Simulation summary

Within LAK, hexagonal HfOsSi in P-62m (remark: not checked against measurements; the lattice has imaginary phonons at 295 K in one or more functionals) is found to have a product ρλ of resistivity and mean free path (constant mean free path, along a) of 34.4 ×10⁻¹⁶ Ω m², a product ρλ of resistivity and mean free path (constant mean free path, along c) of 6.88 ×10⁻¹⁶ Ω m² and a product ρλ of resistivity and mean free path (constant mean free path, averaged over directions) of 14.7 ×10⁻¹⁶ Ω m².
Within r2SCAN, a Ga atom (bonded to 4 O; 3.80 Å from the defect) at an O vacancy holding two H (charge 0; as two H on metals; the missing O was bonded to 3 In and 1 Zn; nearest metals In at 1.8 Å, Zn at 2.0 Å, In at 2.2 Å, In at 2.6 Å and Ga at 3.5 Å) in amorphous InGaZnO4 (a-InGaZnO4) (remark: not checked against measurements; a learned potential made the glass; includes a lasting rearrangement of the glass; with the core hole its sign may differ) is found to have an initial-state Ga 1s binding-energy shift (relative to its element's mean in the defect-free film) of -0.28 eV and an initial-state Ga 1s binding-energy shift (relative to the same atom without the defect) of -0.22 eV.
an isolated pair of neutral B and I atoms (lowest electronic state found, relative to the separate atoms) was studied in scalar-relativistic Hartree-Fock (remark: not checked against measurements; the basis may hold a barely bound electron too tightly), where its interaction energy (0.15 Å apart) equals 8760.8 eV.
Within HSE06, a Re dopant on a Ga site in wurtzite GaN in P63mc is found to have an emission width at 300 K (hole capture at charge +1) of 0.50 eV.
An In atom (bonded to 5 O; 3.71 Å from the defect) at interstitial H (charge -1; as a hydroxyl; nearest metals Zn at 2.2 Å, In at 2.4 Å, In at 2.6 Å, Ga at 2.7 Å and Zn at 3.2 Å) in In-Ga-Zn oxide (amorphous, 4:1:1 metal atomic ratio) was studied in HSE06 on r2SCAN geometries (remark: such values missed their lab check, which had only other elements; a learned potential made the glass; the structure isn't a minimum in HSE06; metals trap two of the electrons, and in HSE06 such forms are almost never as stable as charge +1; includes a lasting rearrangement of the glass), where its quadrupole coupling C_Q of ¹¹⁵In equals -72 MHz.
Within RPBE + defect scattering theory, a Pt dopant on a Si site in cubic RuSi in Pm-3m (remark: not checked against measurements; spin-orbit coupling would change it) is found to have a residual resistivity in the dilute limit of 32.5 μΩ cm per at.%.
Within r2SCAN, a Cu-on-Al antisite in trigonal Cu2Al3 in P-3m1 (crystallographic orbit of multiplicity 2, site-symmetry group 3m.) is found to have a relaxation volume (135-site supercell) of -4.1 Å³ and a Bader charge of the antisite Cu atom of -0.32 e.
Within optB88-vdW//rev-vdW-DF2, Al(iPr-amd) adsorbed on Al/Co-terminated CoAl(110) (iPr-amd: N,N'-diisopropylacetamidinate) (remark: the same calculation in rev-vdW-DF2 missed its lab check) is found to have a formation energy (against Al(s), CH4(g), NH3(g) and H2(g)) of 3.38 eV.
Cl substituting for Al at the Σ5 (310)[001] symmetric tilt grain boundary in θ-CuAl2 (one solute atom per 0.91 nm²) was studied in RPBE (remark: not checked against measurements), where its Rice-Wang change in the work of separation per solute atom (negative if embrittling) (solute left where the cleavage finds it) equals -1.79 eV.
the reaction of the [Ga(C3H2O4)(H2O)4]⁺ cation with the C3H2O4²⁻ dianion in water to produce [Ga(C3H2O4)2(H2O)2]⁻ plus 2 H2O (ligand, in any protonation state: malonate) was studied in ωB97M-V/SMD//B3LYP-D4 with 12 explicit outer waters (remark: this method missed its lab check; the method's mean absolute error on like measurements is 1.8 log units), where its log10 of the binding constant at 25 °C equals 8.6 and its standard Gibbs energy of reaction at 25 °C equals -49.1 kJ/mol.
A Ta dopant on a Zn site in zinc-blende ZnTe was studied in HSE06, where its emission width at 300 K (hole capture at charge 0) equals 0.27 eV.
Within ωB97M-V//ωB97X-D3(BJ), the gas-phase addition OsO4 + NH3 → OsO3(NH2)(OH) (remark: not checked against measurements) is found to have an activation enthalpy at 298 K (from separated reactants, singlet path) of 124.8 kJ/mol.
Within HSE06, substitutional Ti in diamond-cubic Ge in Fd-3m (overall spin moment 0 μB when the defect charge is 0, 1 μB when it is -1) (remark: such energies were too low in their lab check) is found to have a vertical emission energy if radiative (electron capture at charge 0) of 0.38 eV, a vertical photoionization energy (electron release from charge -1) of 0.45 eV, a vertical emission energy if radiative (hole capture at charge -1) of 0.34 eV and a vertical photoionization energy (hole release from charge 0) of 0.41 eV.
Within a collision-limit estimate on ωB97M(2)//PBE0-D3(BJ), the gas-phase reaction In(NMe2)(OiPr)2 → In(NMe2)(OiPr) + OiPr (remark: not checked against measurements) is found to have a log10 of an upper bound on the high-pressure rate constant in s⁻¹ (200 °C) of -14.3, a log10 of an upper bound on the high-pressure rate constant in s⁻¹ (300 °C) of -8.2 and a log10 of an upper bound on the high-pressure rate constant in s⁻¹ (400 °C) of -3.9.
The reaction La* + 3 F* + 2 pyridine(g) → La vacancy + LaF3(py)2(g) (py = pyridine) at a top La atom (originally bonded to 9 F) on (0001) LaF3 surface (lateral cell area of 1.33 nm²) was studied in ωB97M-V//r2SCAN+rVV10 (remark: not checked against measurements), where its overall reaction energy per atom removed equals 4.48 eV.
A full inhibitor layer of diethyl disulfide (bound by Et2S2 → 2 C2H5S*) on bare Mo(110) slab (inhibitor coverage 2.6 nm⁻² (molecules), 1.54 nm² cell) was studied in r2SCAN+rVV10, where its work function equals 2.66 eV.